DFT-LDA gives a rutile TiO₂/GeO₂ (101) superlattice (2:2 cation layers per repeat, no external stress) (remark: not checked against measurements) an energy relative to 0.5 rutile TiO2 + 0.5 rutile GeO2 of 60.1 meV per formula unit.